First-principles data

We ran HISS on the (110) face of Cl3FrTl (space group Fm-3m) (7.8 Å film) and found that its E_vac − E_VBM is 7.39 eV.

When the (11-20) face of CdTe4Zn3 (space group R3m) (10.9 Å film) is calculated with HLE16, the E_vac − E_VBM is 6.72 eV.

When the (001) face of SScSe (space group C2/m) (20.2 Å film) is calculated with DFT (r2SCAN), the E_vac − E_VBM is 5.35 eV.

We ran DFT (PBEsol) on the (11-20) surface of CuInS2 (space group R3m) (9.7 Å film) and found that its E_vac − E_VBM is 4.71 eV. Experiment gives CuInS2 (I-42d) an ionisation energy of 5.05 eV.

We ran hybrid DFT (HSE06) on the (101) face of BaFMgP (space group P4/nmm) (7.8 Å film) and found that its E_vac − E_VBM is 4.75 eV.

We ran optPBE-vdW on the (100) face of AgBaFSe (space group P4/nmm) (4.3 Å film) and found that its E_vac − E_VBM is 4.46 eV.

We ran DFT (r2SCAN) on the (11-20) face of BeS2Se2Zn3 (space group R3m) (7.6 Å film) and found that its E_vac − E_VBM is 6.26 eV.

We ran TM on the (010) face of AsCsZn (space group C2/m) (6.3 Å film) and found that its E_vac − E_VBM is 3.55 eV.

We ran DFT (r2SCAN) on the (010) face of Al2As2InN (space group Cm) (7.5 Å film) and found that its E_vac − E_VBM is 5.25 eV.

When the (010) face of AsB3NP (space group Cm) (8.9 Å film) is calculated with DFT (PBEsol), the E_vac − E_VBM is 5.44 eV.

We ran hybrid DFT (HSE06) on the (110) face of CsBH4 (cesium tetrahydridoborate) (space group F-43m) (12.8 Å film) and found that its E_vac − E_VBM is 7.06 eV.

We ran DFT (PBEsol) on the (110) surface of GeSiC (space group I41md) (3.6 Å film) and found that its E_vac − E_VBM is 4.49 eV.

We ran DFT (r2SCAN) on the (001) face of CaMgS2 (space group Cmcm) (10.9 Å film) and found that its E_vac − E_VBM is 5.37 eV.

We ran LAK on the (100) face of CaGeSr (space group P4/nmm) (12.2 Å film) and found that its E_vac − E_VBM is 2.96 eV.

When a (100) film of F3GeK (about 14 Å thick (on the ordered crystal's own axes), with Cs for the outermost K) is calculated with DFT (PBEsol), the E_vac − E_VBM is 4.53 eV.

When the (100) surface of Ca2ZnNAs (space group P21/m) (6.3 Å film) is calculated with hybrid DFT (HSE06), the E_vac − E_VBM is 2.74 eV.

When the (100) face of Ge3Sn (space group P2/m) (6.8 Å film, hydrogen-capped) is calculated with DFT (PBEsol) (remark: doubtful: a label or description may not fit the structure that was computed), the E_vac − E_VBM is 4.46 eV.

When a sheet of BrClO2Tl2 (space group Pmm2) (3 layers) is calculated with LAK (remark: doubtful), the E_vac − E_VBM is 7.83 eV.

When the (010) face of CdO3SnZn (space group P2_1/m) (4.4 Å film) is calculated with DFT (PBEsol), the E_vac − E_VBM is 5.47 eV.

When I substituting for Br (site 2 of 3) in a sheet of AuAlClBr3 (1 in 18) is calculated with TASK (remark: doubtful), the E_vac − E_VBM is 7.10 eV.

We ran HSEsol on the (11-20) face of CdS (cadmium monosulfide) (space group R3m) (6.2 Å film) and found that its E_vac − E_VBM is 6.58 eV. As measured, CdS (P63mc) has an ionisation energy of 7.21 eV.

When the (11-20) surface of Al4PAsSb2 (space group P3m1) (4.1 Å film) is calculated with hybrid DFT (HSE06), the E_vac − E_VBM is 5.92 eV.

When the (110) face of BrI2Na3 (space group I4/mmm) (9.4 Å film) is calculated with DFT (PBEsol), the E_vac − E_VBM is 6.05 eV.

We ran optPBE-vdW on the (010) face of Nb2Te3 (space group P2_1/m) (5.4 Å film) and found that its E_vac − E_VBM is 4.94 eV.

We ran DFT (r2SCAN) on a sheet of GeRhTe3 (space group R-3) (3 layers) and found that its E_vac − E_VBM is 5.04 eV.

When a neutral missing Zr atom (v_{Zr}) in a sheet of HfSSe3Zr (48-atom cell) is calculated with DFT (r2SCAN) (remark: doubtful), the E_vac − E_VBM is 6.15 eV.

When the (11-20) surface of MgBiO3 (space group R-3) (5.6 Å film) is calculated with HISS+SOC, the E_vac − E_VBM is 8.04 eV.

We ran DFT (r2SCAN) on a neutral missing F atom (v_{F}) (site 2 of 3) in a sheet of AuCoF6 (32-atom cell) (remark: doubtful) and found that its E_vac − E_VBM is 7.76 eV.

When the (10-10) surface of Sr2MgS3 (space group P-3m1) (14.0 Å film) is calculated with DFT (PBEsol), the E_vac − E_VBM is 4.35 eV.

We ran DFT (PBEsol) on the (11-20) surface of RbLi2BiCl6 (space group R-3) (6.6 Å film) (remark: doubtful: the cells may differ in a second way, such as a distortion that only some of them made, so their differences needn't come from the stated change) and found that its E_vac − E_VBM is 7.05 eV.

We ran r2SCAN+rVV10 on the (010) face of Cd3Se3TeZn (space group Cm) (6.4 Å film) and found that its E_vac − E_VBM is 5.95 eV.

We ran r2SCAN+D3(BJ) on a sheet of Sb6S4Te5 (space group Cm) (1 layer) (remark: doubtful) and found that its E_vac − E_VBM is 5.27 eV.